NaGa4 [I4/mmm, No. 139], under uniaxial strain of +1% in the [001] direction, other dimensions fixed by AM05 => lowest zone-center optical phonon frequency (negative if imaginary) 49.06 cm^-1
LaYO3 (lanthanum yttrium oxide) [P3m1, No. 156], +3% biaxial strain parallel to (0001), zero out-of-plane strain by PET-MAD-S 1.6 (machine-learned potential) => lowest zone-center optical phonon frequency (negative if imaginary) 94.74 cm^-1